Calculated properties

- orthorhombic SmScO3 in Ibca: DFT-r2SCAN (remark: 4f moments left out) net magnetic moment μ 0.00 μB/atom
- Mg3Sc4O9 in R3: DFT-r2SCAN net magnetic moment μ 0.00 μB/atom
- hexagonal CaNi3Zn2 in P6/mmm: DFT-r2SCAN net magnetic moment μ 0.00 μB/atom
- pyrite-type OsSe2: DFT-r2SCAN net magnetic moment μ 0.00 μB/atom